We ran r²SCAN+rVV10 on Ag4Sn [P21/m] and found that its E_f is 0.00 eV/atom.